First-principles data

compound, system, method, remark, "O 1s binding energy shift in the initial-state approximation, relative to the O mean in the pristine film [eV]", change in the atom's initial-state O 1s binding energy on introducing the defect [eV]
non-crystalline InGaZnO₄ formed by cooling at 270 kelvin per picosecond, "O atom (bonded to 1 Ga and 3 Zn; 3.16 Å from the defect) at interstitial H (charge -1; as a hydroxyl; nearest metals Zn at 2.4 Å, Zn at 2.5 Å, In at 2.7 Å, In at 2.8 Å and Ga at 3.2 Å)", r2SCAN meta-GGA, "not checked against measurements; a learned potential made the glass; metals trap two of the electrons, and in HSE06 such forms are almost never as stable as charge +1; without the cell's charged background, about 0.2 eV higher per unit of positive charge; with the core hole its sign may differ", -0.25, -0.16